Q: What does PBEsol give for TiIr2RhAl4 (R-3m) (remark: not the ground state)?
A: The D(E) averaged from about 0.2 eV below to about 0.2 eV above EF is 0.704 states/eV per atom, the spin polarization near EF is 33.98 %, the GH is 69.75 GPa, the modulus of elasticity (Hill average) is 187.0 GPa, the elastic modulus C11 is 315.3 GPa and the elastic modulus C12 is 160.6 GPa.

Q: What does HSE06 give for the (11-20) surface of AuPd2Pt (C2/m) (d_slab = 6.9 Å)?
A: The D(E) averaged from about 0.2 eV below to about 0.2 eV above EF is 0.621 states/eV per atom.

Q: What does r2SCAN give for the (110) surface of RhMg2 (I4/mmm) (d_slab = 4.5 Å)?
A: The D(E) averaged from about 0.2 eV below to about 0.2 eV above EF is 0.676 states/eV per atom.

Task: estimate the HSE06 result for the (10-11) surface of ζ-V4C3 (d_slab = 10.0 Å).
Answer: D(E) averaged from about 0.2 eV below to about 0.2 eV above EF 0.351 states/eV per atom

Q: What does HSE06 give for the (110) surface of Pd3Sc2Y (P4/mmm) (d_slab = 7.1 Å)?
A: The D(E) averaged from about 0.2 eV below to about 0.2 eV above EF is 0.498 states/eV per atom.

Q: What does optB88-vdW give for Sc3Ru2PdIn3 (P-62m)?
A: The D(E) averaged from about 0.2 eV below to about 0.2 eV above EF is 0.803 states/eV per atom.

Task: estimate the r2SCAN result for the (010) surface of In3Se2S2 (C2/m) (3.9 Å film).
Answer: D(E) averaged from about 0.2 eV below to about 0.2 eV above EF 0.658 states/eV per atom

Q: What does MS-B86bl give for CrMoW2N4 (P-6m2)?
A: The D(E) averaged from about 0.2 eV below to about 0.2 eV above EF is 0.504 states/eV per atom.

Task: estimate the r2SCAN result for the (110) surface of Al3Pd2Co (P4/mmm) (d_slab = 4.1 Å).
Answer: D(E) averaged from about 0.2 eV below to about 0.2 eV above EF 0.331 states/eV per atom, spin polarization near EF 4.82 % and max. atomic spin moment ms 1.419 Bohr magnetons

Q: What does PBEsol give for the (100) surface of Ir8V (I4/mmm) (d_slab = 8.1 Å)?
A: The D(E) averaged from about 0.2 eV below to about 0.2 eV above EF is 1.084 states/eV per atom.

Q: What does HSE12s give for the (11-20) surface of CuAg3Co2 (P3m1) (d_slab = 4.0 Å) (remark: doubtful: the cells may be in different spin or electronic states, so their differences needn't come from the stated change)?
A: The D(E) averaged from about 0.2 eV below to about 0.2 eV above EF is 0.212 states/eV per atom, the spin polarization near EF is -1.41 % and the max. atomic spin moment ms is 2.415 Bohr magnetons.

Task: estimate the GAM result for the (11-20) surface of β-diniobium carbide (P-31m) (d_slab = 5.4 Å).
Answer: D(E) averaged from about 0.2 eV below to about 0.2 eV above EF 1.060 states/eV per atom

Q: What does PBEsol give for the (010) surface of Rh2V (Pnma) (d_slab = 8.1 Å)?
A: The D(E) averaged from about 0.2 eV below to about 0.2 eV above EF is 0.964 states/eV per atom.

Task: estimate the PBEsol result for the (100) surface of YRu2GeSi (I4mm) (6.2 Å film).
Answer: D(E) averaged from about 0.2 eV below to about 0.2 eV above EF 0.695 states/eV per atom

Q: What does r2SCAN give for the (110) surface of Ta3Nb2Au (P4/mmm) (9.4 Å film)?
A: The D(E) averaged from about 0.2 eV below to about 0.2 eV above EF is 1.104 states/eV per atom.

Q: What does HSE06 give for the (100) surface of VO (P4/nmm) (4.2 Å film)?
A: The D(E) averaged from about 0.2 eV below to about 0.2 eV above EF is 0.278 states/eV per atom.